DFT results

amorphous Ga-Zn oxide (Ga:Zn = 1:1), O atom (bonded to 1 Ga and 2 Zn; 1.60 Å from the defect) at interstitial H (charge -1; as a hydroxyl; nearest metals Zn at 2.4 Å, Zn at 2.4 Å, Zn at 2.5 Å, Zn at 2.6 Å and Ga at 2.7 Å)
functional: r2SCAN meta-GGA
remark: not checked against measurements; a learned potential made the glass; metals trap two of the electrons; includes a lasting rearrangement of the glass; without the cell's charged background, about 0.2 eV higher per unit of positive charge; with the core hole its sign may differ
O 1s XPS binding energy shift (initial-state approximation) referenced to the mean of all O sites in the defect-free film: -0.32 eV
O 1s BE shift (initial state only, same atom, defective minus pristine): -0.03 eV

reaction Ru(hfac)2(CO)2(g) + SiH4(g) → Ru(s) + SiH3OC(CF3)(CHC(CF3)(O))(g) + Hhfac(g) + 2 CO(g), Hhfac: hexafluoroacetylacetone (enol), hfac: hexafluoroacetylacetonate
functional: optB88-vdW//rev-vdW-DF2
remark: this method missed its lab check, putting depositions too far uphill
electronic contribution to the reaction energy: 1.84 eV
Gibbs reaction energy at 200 °C, all gases at 1 bar each: -0.03 eV
Gibbs reaction energy at 300 °C, all gases at 1 bar each: -0.41 eV
Gibbs reaction energy at 400 °C, all gases at 1 bar each: -0.79 eV

amorphous Ga-Zn oxide (Ga:Zn = 5:1), metal atom (of those within 4 Å) whose 1s level changes most at an O vacancy (charge +2)
functional: LAK ΔSCF on r2SCAN geometries
remark: not checked against measurements; a learned potential made the glass; some sites include a lasting rearrangement of the glass
Ga 2p XPS BE shift variability between sites where the probed atom is Ga (1 SD, n = 28): 0.31 eV

Au adatom on Mo(211)
functional: DFT (PBEsol)
remark: the same calculation in r2SCAN+rVV10 missed its lab check on barriers
adatom migration barrier for hopping in the most favourable direction: 0.247 eV